DFT results

Formula, Case, Theory, Remark, Spin-up minus spin-down electron count in the atom's Voronoi cell [electrons]
ferroelectric orthorhombic hafnium oxide, "Ta–Al complex (Ta_{Hf}–Al_{Hf}), charge +1, spin 1/2, about C1 symmetry, nucleus: Ta with 7 O at 1.93 to 2.26 Å, part of the defect, 4.19 Å from the atom with the most spin", r2SCAN on HSE06 geometries, the electron may be partly the host's own, 0.000